Simulation summary

crystal & space group & method & formation energy per atom [eV/atom] \\
\hline
platinum gold iridium oxide (Pt$_{2}$Au$_{2}$IrO$_{5}$) & P4$_{2}$/mmc & DFT (r2SCAN) & -0.19 \\
triclinic ErNi2O5Sc & P-1 & r2SCAN+U & -2.74 \\
MgB$_{6}$H$_{5}$ & Imma & DFT (r2SCAN) & -0.21 \\
FeRhO2(SO4) & P-1 & r2SCAN+U+rVV10 & -1.41 \\